Calculated properties

* OH⁺ + SnF$_{3}$ + 2e⁻ fragmentation channel of gas-phase SnF$_{3}$(OH) under electron impact: r²SCAN-D4//ωB97X-D3(BJ) (remark: not checked against measurements) thermodynamic energy threshold E$_{thr}$ at 0 K 16.45 eV
* reduced-density amorphous InGaZnO$_{4}$ (ρ = 4.75 g cm⁻³), O atom (bonded to 2 Ga and 1 Zn; 2.37 Å from the defect) at interstitial H (charge +1; as a hydroxyl; nearest metals In at 2.8 Å, In at 2.8 Å, Ga at 2.8 Å, In at 2.9 Å and Ga at 2.9 Å): HSE06 on r²SCAN geometries (remark: such values missed their lab check; a learned potential made the glass) C_Q(¹⁷O) 5.35 MHz
* α-cristobalite SiO$_{2}$(101) surface with a single-silanol density of 4.9 nm⁻², reaction O-H* + Si2Cl6 → O-Si(SiCl3)Cl2* + HCl (first ligand exchange; SiCl3 = trichlorosilyl), 1.63 nm² cell: HSE06-D3(BJ)//r²SCAN+rVV10 (remark: r2SCAN+rVV10 missed its lab check on barriers) barrier height referenced to the adsorbed state 0.72 eV, apparent barrier referenced to separated reactants 0.04 eV, barrier for the back reaction of the adsorbed products 0.90 eV, E$_{a}$,overall incl. desorption (largest energy increase from any state to a later one) 0.72 eV
* reaction Ni(iPr-dad)* → Ni* + iPr-dad* on Si-terminated NiSi2(111), iPr-dad: 1,4-diisopropyl-1,4-diazabutadiene: optB88-vdW//rev-vdW-DF2 (remark: this method puts whole depositions too far uphill) reaction energy with each species adsorbed separately -0.37 eV
* Rh2Si-terminated MnP-type RhSi(101) / 7 atomic planes of Ta-terminated rock-salt TaN(111) / Rh2Si-terminated MnP-type RhSi(101) junction, listed from the bottom up, matched at 4:12:4 surface cells, strained by up to 3.1%, each crystal's close-packed rows turned from the last one's by 11° then 11°, the two leads aligned: RPBE (remark: the same calculation in r2SCAN missed its lab check; an idealized interface; a layer is distorted or partly rebuilt) W$_{a}$, TaN/overlying RhSi interface 3.87 J/m2
* amorphous Al8Mo3, melt-quenched, atoms at rest: r²SCAN + Kubo-Greenwood on PBEsol geometries (remark: this method missed its lab check on glasses; a learned potential made the glass) residual resistivity ρ$_{0}$ 292 μΩ cm
* bare Pt(111), Si atom (in C3H9Si; bonded to 3 C, and to Pt of the surface) of the adsorbed product of the step SiMe3(NMe2) → SiMe3* + NMe2*, coverage 0.94 per nm²: PBEsol ΔSCF on r²SCAN+rVV10 geometries (remark: its lab check passed, but had no case like this; the program warned about the relaxation's electronic state; the product may have lower forms) Si 2p3/2 core-electron binding energy (CEBE) from E$_{F}$ on a scale anchored to one measured line 99.23 eV
* reaction Co(iPr-dad)2* → Co(CH3CH(CH3)NCHCNCH(CH3)CH3)(iPr-dad)* + H* on Co/Si-terminated CoSi(100), iPr-dad: 1,4-diisopropyl-1,4-diazabutadiene: r²SCAN+rVV10//rev-vdW-DF2 (remark: this method puts whole depositions too far uphill; the energy of spin polarization is rev-vdW-DF2's; an adsorbed state has a lower form, perhaps behind a barrier; the slab's lower magnetic state isn't used) reaction energy with each species adsorbed separately -2.10 eV
* ($\bar{1}$11)-oriented monoclinic HfO$_{2}$ after surface hydroxylation (2.3 × 10¹⁴ terminal and 2.3 × 10¹⁴ bridging OH groups/cm²), Br atom (bonded to Hf of the surface; accepting an H bond from O) of reacted HfBr4 (split into Br3Hf (on Hf and O) and Br (on Hf)), coverage 0.76 per nm²: r²SCAN ΔSCF on r²SCAN+rVV10 geometries (remark: its lab check passed, but had no case like this; other products may be lower) Br 3d5/2 core-electron binding energy (CEBE) from the adsorbate-free substrate's vacuum level on a scale anchored to one measured line 73.04 eV
* dissociative ionization of gaseous HfBr$_{3}$ into HfBr$_{2}$ + Br⁺ + 2 e⁻ by electron impact: CCSD(T)//ωB97X-D3(BJ) (remark: not checked against measurements) thermodynamic energy threshold E$_{thr}$ at 0 K 16.09 eV
* Al$_{3}$Zr (#139), atomic site-swapping disorder, D023 structure, long-range order parameter 0.49, where 1 is ordered and 0 random: PBEsol (remark: a cell changed shape, which a film might not allow) atomic RMSD from ideal lattice sites 0.23 Å, largest principal strain against the perfect crystal at equal volume (in any cell, uncertain by up to 2 points) 5.2 %
* one Fe atom on free-standing monolayer 1H-WS2 with two neighbouring S vacancies in the upper face, where it lands from above: r²SCAN+rVV10 (remark: this method missed its lab check) z coordinate relative to the sheet's mid-plane 1.82 Å